DFT results

With PBEsol, we obtain for the (100) surface of ScPd5Ag2 in I4/mmm (8.0 Å film) a γ_surf of 1.68 J m-2.
With HSE06, we obtain for the (010) surface of TaRuSi in Pnma (7.7 Å film) (remark: doubtful: it includes the strain energy of another functional's geometry) a γ_surf of 3.19 J m-2.
With r2SCAN, we obtain for the (100) surface of AlHfNbO6 in P42nm (9.3 Å film) a γ_surf of 1.30 J m-2.
Calculations on the (110) surface of Zr in Fm-3m, no. 225 (4.7 Å film) with HISS (remark: doubtful: it includes the strain energy of another functional's geometry) yield a γ_surf of 1.73 J m-2. In experiments on Zr (α (hcp), P63/mmc), the mean surface energy is 1.9 J/m².
Calculations on the (110) surface of Ca2Pd6Sb in C2/m, no. 12 (9.7 Å film) with PET-MAD-S 1.6 (machine-learned potential) yield a γ_surf of 1.24 J m-2.
With HSE06, we obtain for the (11-20) surface of Ba2AuSi in R3m (6.7 Å film) (remark: doubtful: it includes the strain energy of another functional's geometry) a γ_surf of 0.51 J m-2.
With r2SCAN, we obtain for the (11-20) surface of IrNaS2 in P-3m1, no. 164 (3.6 Å film) a γ_surf of 0.95 J m-2.
Calculations on the (010) surface of AsSc4Te4 in C2/m, no. 12 (4.0 Å film) with PET-OMat-S (machine-learned potential) yield a γ_surf of 0.56 J m-2.
With PBEsol, we obtain for the (100) surface of Au4Cu4In in I4/m, no. 87 (16.1 Å film) a γ_surf of 1.08 J m-2.
Calculations on the (010) surface of Co2Ni4Pt in Imm2, no. 44 (3.5 Å film) with PBEsol yield a γ_surf of 2.60 J m-2.
Calculations on the (001) surface of AgIn4 in I4/m, no. 87 (7.3 Å film) with HSE06 (remark: doubtful: it includes the strain energy of another functional's geometry) yield a γ_surf of 0.32 J m-2.
Calculations on the (100) surface of Co5Cr in C2/m, no. 12 (3.7 Å film) with PBEsol (remark: doubtful) yield a γ_surf of 3.13 J m-2.
With PBEsol, we obtain for the (11-20) surface of KIrS2 in R-3m (3.7 Å film) a γ_surf of 0.74 J m-2.
Calculations on the (10-10) surface of C6Ca in R-3m, no. 166 (3.7 Å film) with HSEsol (remark: doubtful: it includes the strain energy of another functional's geometry) yield a γ_surf of 2.37 J m-2.
Calculations on the (100) surface of CaLa2Ru in C2/m, no. 12 (6.3 Å film) with PET-MAD-S 1.6 (machine-learned potential) yield a γ_surf of 0.45 J m-2.
With PBEsol, we obtain for the (010) surface of SeSnTe in Pnma, no. 62 (4.0 Å film) a γ_surf of 0.28 J m-2.
With r2SCAN, we obtain for the (11-20) surface of IrPtRh2 in R-3m, no. 166 (4.1 Å film) a γ_surf of 2.63 J m-2.
With LDA, we obtain for the (11-20) surface of Al2Ba2Pt in R-3m, no. 166 (8.6 Å film) (remark: doubtful: it includes the strain energy of another functional's geometry) a γ_surf of 0.92 J m-2.
Calculations on the (10-10) surface of Hf2NbC3 in P-3m1 (5.6 Å film) with r2SCAN yield a γ_surf of 3.62 J m-2.
Calculations on the (100) surface of AlCu3Ti2 in Cmmm, no. 65 (4.1 Å film) with EAM (force field) yield a γ_surf of 1.44 J m-2.
With LDA, we obtain for the (11-20) surface of BiCuSr in P6_3/mmc, no. 194 (4.6 Å film) (remark: doubtful: it includes the strain energy of another functional's geometry) a γ_surf of 0.82 J m-2.
With PET-OMAD-S (machine-learned potential), we obtain for the (100) surface of Au2CuIn in I4/mmm, no. 139 (4.2 Å film) a γ_surf of 0.94 J m-2.
Calculations on the (11-20) surface of Cd2Th in P6/mmm, no. 191 (5.0 Å film) with PBEsol yield a γ_surf of 1.06 J m-2.
With HSE06, we obtain for the (10-10) surface of In2La3Mg3Pd in P-62m, no. 189 (6.6 Å film) (remark: doubtful: it includes the strain energy of another functional's geometry) a γ_surf of 1.02 J m-2.